HSE06 gives neodymium tantalate [Cmc21] (remark: 4f levels left out) a calculated band gap of 5.07 eV.